Computed values

We ran r²SCAN+rVV10 on Rb3Pr2TbS6 [C2/m] and found that its energy separation between the two highest valence bands is 0.00 eV. When Li2TaNbO6 [R3] is calculated with r2SCAN, the electron occupation of the 5d subshell per tantalum atom is 2.3, the occupied Ta 5d band centre relative to the VBM is -3.33 eV, the electron occupation of the 4d subshell per niobium atom is 2.5, the occupied Nb 4d band centre relative to the VBM is -3.40 eV, the electron occupation of the 2p subshell per oxygen atom is 5.0 and the occupied O 2p band centre relative to the VBM is -1.92 eV. When BaMg2AgZn [I4mm] is calculated with r2SCAN, the absorptive part of the interband relative permittivity at 0.5 eV is 75, the absorptive part of the interband relative permittivity at 0.75 eV is 52, the absorptive part of the interband relative permittivity at 1 eV is 32, the absorptive part of the interband relative permittivity at 1.25 eV is 23, the absorptive part of the interband relative permittivity at 1.5 eV is 16 and the absorptive part of the interband relative permittivity at 2 eV is 13. When SrZn2GaGe [I4mm] is calculated with r2SCAN, the bulk modulus B0 is 63 GPa. When BaPd3Si2 [P6/mmm] is calculated with r2SCAN, the absorption cross section per unit volume of a small sphere in water from 400 to 700 nm is 24 μm²/μm³ and the absorption cross section per unit volume of a small sphere in water from 700 to 1350 nm is 9.1 μm²/μm³. We ran r2SCAN on Y2Zr2O7 pyrochlore and found that its conduction-band density-of-states effective mass is 0.78 m_0, its effective DOS Nc (T = 300 K) is 1.7e+19 per cm³, its energy separation to the next conduction band is 1.73 eV, its hole effective mass mp* is 1.5 m_0, its hole density-of-states effective mass is 6.2 m_0 and its effective density of states for holes at T = 300 K is 3.9e+20 per cm³. We ran r2SCAN on Yb2Zr2O5Se2 [I4/mmm] and found that its energy above the convex hull is 91 meV/atom, its crystal binding energy relative to isolated atoms is 6.22 eV/atom, its ρ_calc is 6.72 g cm⁻³ and its formation energy E_f calculated with spin–orbit coupling (SOC) is -3.085 eV/atom. When Cs4KNaSb2 [P-6m2] is calculated with r²SCAN+rVV10, the K-site Vzz is 4.42 ×10²¹ V/m², the asymmetry parameter of the electric field gradient at K is 0.00, the K quadrupolar coupling constant CQ (absolute value) is 6.44 MHz, the highest zero-field quadrupole resonance frequency of the K nuclei is 3.22 MHz, the Na-site Vzz is 1.47 ×10²¹ V/m² and the asymmetry parameter of the electric field gradient at Na is 0.00.